## Ac2GeI2 [No. 166]
r2SCAN+rVV10 shifted to the HSE06 gap results
n(0): 3.08
electronic contribution to the dielectric constant: 9.48
refractive index at 589 nm: 2.41
birefringence Δn at long wavelengths: 0.577
Δn at 589 nm: 0.928
photon energy at which the direct absorption coefficient reaches 1 μm⁻¹: 0.88 eV

## USn2F8 [No. 12]
r2SCAN+rVV10 shifted to the HSE06 gap results
n(0): 1.75
electronic contribution to the dielectric constant: 3.05
refractive index at 589 nm: 1.77
birefringence Δn at long wavelengths: 0.025
Δn at 589 nm: 0.029
Vd: 45

## ordered K1.5Na0.5HfS3 [No. 12]
r2SCAN shifted to the HSE06 gap results
n(0): 2.25
electronic contribution to the dielectric constant: 5.07
refractive index at 589 nm: 2.39
birefringence Δn at long wavelengths: 0.106
Δn at 589 nm: 0.149
Vd: 12

## LaMg2CrN4 [No. 31]
r2SCAN shifted to the HSE06 gap results
n(0): 2.54
electronic contribution to the dielectric constant: 6.46
refractive index at 589 nm: 3.10
birefringence Δn at long wavelengths: 0.201
Δn at 589 nm: 0.788
photon energy at which the direct absorption coefficient reaches 1 μm⁻¹: 1.92 eV

## CsSr2PaS5 [No. 71]
r2SCAN+rVV10 shifted to the HSE06 gap results
n(0): 2.21
electronic contribution to the dielectric constant: 4.88
refractive index at 589 nm: 2.37
birefringence Δn at long wavelengths: 0.090
Δn at 589 nm: 0.101
photon energy at which the direct absorption coefficient reaches 1 μm⁻¹: 2.67 eV

## TlPbSCl [No. 156]
r2SCAN+rVV10 shifted to the HSE06 gap results
n(0): 2.62
electronic contribution to the dielectric constant: 6.84
refractive index at 589 nm: 2.87
birefringence Δn at long wavelengths: 0.101
Δn at 589 nm: 0.063
photon energy at which the direct absorption coefficient reaches 1 μm⁻¹: 1.80 eV

## C7H6CoN4 [C2/c]
r2SCAN+rVV10 shifted to the HSE06 gap results
n(0): 1.68
electronic contribution to the dielectric constant: 2.81
refractive index at 589 nm: 1.71
birefringence Δn at long wavelengths: 0.167
Δn at 589 nm: 0.179
Vd: 30

## CsMoSbO6 [No. 46]
r2SCAN shifted to the HSE06 gap results
n(0): 2.06
electronic contribution to the dielectric constant: 4.25
refractive index at 589 nm: 2.14
birefringence Δn at long wavelengths: 0.060
Δn at 589 nm: 0.082
Vd: 18

## Ba2SrCu3F14 [No. 15]
r2SCAN shifted to the HSE06 gap results
n(0): 1.89
electronic contribution to the dielectric constant: 3.58
birefringence Δn at long wavelengths: 0.404
Δn at 589 nm: 1.416
photon energy at which the direct absorption coefficient reaches 1 μm⁻¹: 1.97 eV
theoretical absorption onset energy minus bandgap: 0.01 eV

## Cs2PoO3 [No. 147]
r2SCAN+rVV10 shifted to the HSE06 gap results
n(0): 1.82
electronic contribution to the dielectric constant: 3.31
refractive index at 589 nm: 1.86
birefringence Δn at long wavelengths: 0.080
Δn at 589 nm: 0.092
Vd: 27

## LiAt [P63mc]
r2SCAN+rVV10 shifted to the HSE06 gap results
n(0): 1.92
electronic contribution to the dielectric constant: 3.67
refractive index at 589 nm: 1.98
birefringence Δn at long wavelengths: 0.008
Δn at 589 nm: 0.009
Vd: 21

## C22H30FeO4 [No. 2]
r2SCAN+rVV10 shifted to the HSE06 gap results
n(0): 1.64
electronic contribution to the dielectric constant: 2.70
refractive index at 589 nm: 1.66
birefringence Δn at long wavelengths: 0.075
Δn at 589 nm: 0.085
Vd: 50